Computed values

amorphous InGaZnO4 of low density (5.24 g/cm³), O atom (bonded to 2 Ga and 2 Zn at 1.86 to 2.27 Å), defect-free, quenched sample 7; LAK on r²SCAN geometries (remark: such values missed their lab check; a learned potential made the glass); quadrupole coupling C_Q of ¹⁷O 2.84 MHz